{"formula": "C12H32CuF2N4O4", "sg": "P-1", "xc": "r2SCAN+rVV10", "effective mass of electrons in the [011] direction [mₑ]": 17}
{"formula": "Ba3BAsS7", "sg": "Pnma", "xc": "r2SCAN+rVV10", "electron effective mass along b [mₑ]": 0.38, "electron mass parallel to the c-axis [mₑ]": 1.4, "m_e* along a [mₑ]": 2.7}
{"formula": "K3MnCl6", "sg": "P21/c", "xc": "r2SCAN+U+rVV10", "electron effective mass at 6° from the normal to the ab plane [mₑ]": 8.6, "electron effective mass along b [mₑ]": 20, "electron effective mass along a direction 6° from [100] [mₑ]": 24}
{"formula": "V3TeCl7", "sg": "P3m1", "xc": "r2SCAN+U+rVV10", "ab-plane effective electron mass [mₑ]": 40}
{"formula": "RuSiP3O11", "sg": "R-3c", "xc": "r2SCAN meta-GGA", "ab-plane effective electron mass [mₑ]": 46}
{"formula": "Na2CaRuO4", "sg": "Imma", "xc": "r2SCAN meta-GGA", "electron mass parallel to the c-axis [mₑ]": 4.6, "electron effective mass along b [mₑ]": 6.1, "m_e* along a [mₑ]": 6.7}
{"formula": "Rb2NpS4", "sg": "I4/mmm", "xc": "r2SCAN+rVV10", "ab-plane effective electron mass [mₑ]": 3.4}
{"formula": "TaHSeS", "sg": "R3m", "xc": "r2SCAN+rVV10", "ab-plane effective electron mass [mₑ]": 0.68, "electron mass parallel to the c-axis [mₑ]": 0.58}